DFT results

NdSb (P4/mmm, No. 123) | r2SCAN+rVV10 | ρλ figure of merit along the worst transport axis: 47.1 ×10⁻¹⁶ Ω m²
Ca2Pd3ZnSn4 (P-4m2, No. 115) | DFT-r2SCAN | ρλ figure of merit along the worst transport axis: 20.9 ×10⁻¹⁶ Ω m²
Ti6IrC4 (Cmcm, No. 63) | DFT-r2SCAN | ρλ figure of merit along the worst transport axis: 44.4 ×10⁻¹⁶ Ω m²
MgNiP (Pnma, No. 62) | DFT-r2SCAN | ρλ figure of merit along the worst transport axis: 37.8 ×10⁻¹⁶ Ω m²
Ba2Pt3CuGe4 (P-4m2) | DFT-r2SCAN | ρλ figure of merit along the worst transport axis: 30.1 ×10⁻¹⁶ Ω m²
LaCo5Zn7 (Imm2) | DFT-r2SCAN | ρλ figure of merit along the worst transport axis: 22.1 ×10⁻¹⁶ Ω m² | degree of transport spin polarisation: 65 %
La2Cu3Ga4Sn (P-4m2, No. 115) | DFT-r2SCAN | ρλ figure of merit along the worst transport axis: 30.9 ×10⁻¹⁶ Ω m²
Sc2Cr4Si3C3 (C2/c, No. 15) | DFT-r2SCAN | ρλ figure of merit along the worst transport axis: 94.3 ×10⁻¹⁶ Ω m²
Zr3NiSb7 (Pnma, No. 62) | DFT-r2SCAN | ρλ figure of merit along the worst transport axis: 208 ×10⁻¹⁶ Ω m²
Ca2Pd3In5 (Cmc2_1, No. 36) | DFT-r2SCAN | ρλ figure of merit along the worst transport axis: 37.8 ×10⁻¹⁶ Ω m²
LaPt2Zn4 (P4_2/mnm, No. 136) | DFT-r2SCAN | ρλ figure of merit along the worst transport axis: 17.0 ×10⁻¹⁶ Ω m²
Zr2Co3Ge4 (Cmce) | DFT-r2SCAN | ρλ figure of merit along the worst transport axis: 35.3 ×10⁻¹⁶ Ω m²
Y2Cu3AgAl4 (P-4m2, No. 115) | DFT-r2SCAN | ρλ figure of merit along the worst transport axis: 15.0 ×10⁻¹⁶ Ω m²
CaY5Ag6 (Cmmm) | DFT-r2SCAN | ρλ figure of merit along the worst transport axis: 16.6 ×10⁻¹⁶ Ω m²
VNiSb (P4/nmm, No. 129) | DFT-r2SCAN | ρλ figure of merit along the worst transport axis: 40.0 ×10⁻¹⁶ Ω m²
HfAu (P4/nmm, No. 129) | DFT-r2SCAN | ρλ figure of merit along the worst transport axis: 22.9 ×10⁻¹⁶ Ω m²
V3MoRu2 (P4/mmm, No. 123) | DFT-r2SCAN | ρλ figure of merit along the worst transport axis: 15.9 ×10⁻¹⁶ Ω m² | degree of transport spin polarisation: 1 %
Ca3IrZn2 (Pnma) | DFT-r2SCAN | ρλ figure of merit along the worst transport axis: 44.9 ×10⁻¹⁶ Ω m²
FeCo3Ga2 (P4/mmm, No. 123) | DFT-r2SCAN | ρλ figure of merit along the worst transport axis: 21.6 ×10⁻¹⁶ Ω m² | degree of transport spin polarisation: 49 %
CaMnCuAs2 (I-4m2) | DFT-r2SCAN | ρλ figure of merit along the worst transport axis: 27.4 ×10⁻¹⁶ Ω m² | degree of transport spin polarisation: 100 %
ScMgSn2 (P4/mmm, No. 123) | DFT-r2SCAN | ρλ figure of merit along the worst transport axis: 13.0 ×10⁻¹⁶ Ω m²
SrRhPdAs2 (I-4m2, No. 119) | DFT-r2SCAN | ρλ figure of merit along the worst transport axis: 16.2 ×10⁻¹⁶ Ω m²
Ti3GaN (P4/mbm) | DFT-r2SCAN | ρλ figure of merit along the worst transport axis: 23.3 ×10⁻¹⁶ Ω m² | degree of transport spin polarisation: 0.0 %
LaFe2GeN (Cmcm, No. 63) | DFT-r2SCAN | ρλ figure of merit along the worst transport axis: 786 ×10⁻¹⁶ Ω m²
Zr2Ru5B2Sb (P4/mbm, No. 127) | DFT-r2SCAN | ρλ figure of merit along the worst transport axis: 49.3 ×10⁻¹⁶ Ω m²
Sc3MgPt2 (P4/mmm, No. 123) | DFT-r2SCAN | ρλ figure of merit along the worst transport axis: 25.2 ×10⁻¹⁶ Ω m²
ordered Hf0.0625Zr0.875Ti0.0625 (Amm2, No. 38) | DFT-r2SCAN | ρλ figure of merit along the worst transport axis: 30.8 ×10⁻¹⁶ Ω m² | degree of transport spin polarisation: -3 %
Mg5RuZn6 (Cmmm, No. 65) | DFT-r2SCAN | ρλ figure of merit along the worst transport axis: 25.5 ×10⁻¹⁶ Ω m²
CrPd6Bi (P4/mmm, No. 123) | DFT-r2SCAN | ρλ figure of merit along the worst transport axis: 20.3 ×10⁻¹⁶ Ω m²
YAg (Pnma, No. 62) | DFT-r2SCAN | ρλ figure of merit along the worst transport axis: 30.4 ×10⁻¹⁶ Ω m²
Mo2N (P63/mmc) | DFT-r2SCAN | ρλ figure of merit along the worst transport axis: 8.00 ×10⁻¹⁶ Ω m²
ZrPd2Pt (Cmcm, No. 63) | DFT-r2SCAN | ρλ figure of merit along the worst transport axis: 40.7 ×10⁻¹⁶ Ω m²